First-principles data

| compound | case | method | remark | result |
|---|---|---|---|---|
| a-InGaZnO₄ (cooling rate 3 K/ps) | In atom (bonded to 6 O; 3.88 Å from the defect) at an O vacancy (charge 0; the missing O was bonded to 1 Ga and 2 Zn; nearest metals Ga at 1.4 Å, Zn at 1.8 Å, Zn at 1.9 Å, Ga at 2.9 Å and Ga at 3.0 Å) | LAK on r²SCAN geometries | such values missed their lab check, which had only other elements; a learned potential made the glass | ¹¹⁵In C_Q 184 MHz |
| Al₂O₃ (amorphous) | one H2 molecule, at the bottleneck of one simulation cell, within a ring of 4 Al and 4 O, centered 1.88 Å from the nearest atom of the unperturbed glass, shortest contact H···O 1.99 Å | PBE0-D3(BJ) on r²SCAN+rVV10 geometries | not checked against measurements; a learned potential made the glass | Ea for permeation (highest transition state on the easiest route through the glass vs. the free gas) 1.92 eV; percolation barrier for diffusion through the glass, measured from the deepest site 1.79 eV |
| the reaction Ru(chd)* → Ru* + chd* on Ru(10-15) | chd: 1,3-cyclohexadiene | RPBE//rev-vdW-DF2 | this method puts whole depositions too far uphill | surface reaction energy ΔE, each adsorbate in its own cell -0.04 eV |
| m-HfO₂ (-101) slab in vacuum (P21/c, 7 cation layers) | no adsorbates | r²SCAN+rVV10 | not checked against measurements | avg. bond length of surface O (CN = 2) 2.01 angstrom; mean net Bader charge of surface O coordinated to 2 metal atoms -1.27 e; avg. bond length of surface O (CN = 3) 2.10 angstrom; mean net Bader charge of surface O coordinated to 3 metal atoms -1.30 e |
| SiO₂(101) (α-cristobalite, 4.9 single silanols/nm²) | reaction O-H* + Si2Cl6 → O-SiCl3* + SiHCl3 (first ligand exchange; SiCl3 = trichlorosilyl), 1.63 nm² surface cell | HSE06-D3(BJ)//r²SCAN+rVV10 with a CCSD(T) cluster correction | r2SCAN+rVV10 missed its lab check on barriers; a higher saddle may lie on the way | E(TS) − E(adsorbed reactants) 1.64 eV; ETS relative to the separated reactants 0.97 eV; transition-state energy relative to the adsorbed products 2.92 eV; overall kinetic barrier (largest E_later − E_earlier over all pairs of states, counting desorption) 1.64 eV |
| atomic H adsorbed on Si(100)-(2×1), with one OH and one H on each dimer, and every OH on the same side of the row | surface coverage 0.85 /nm² | RPBE-D3//r²SCAN+rVV10 | not checked against measurements; a bond of the surface opens | Ead (negative values indicate attraction to the surface) -1.25 eV; adsorption energy per half H₂ molecule consumed, free H₂ as reference 1.04 eV |
| surface-bound NH₃ on the (110) facet of molybdenum | 1.12 nm² surface supercell | harmonic free energies on r²SCAN+rVV10//rev-vdW-DF2 | rough, and ignores reactions | equilibrium coverage at 200 °C and 10 Pa NH₃ 0.9 per nm²; equilibrium coverage at 300 °C and 10 Pa NH₃ 0.0 per nm²; equilibrium coverage at 400 °C and 10 Pa NH₃ 0.0 per nm² |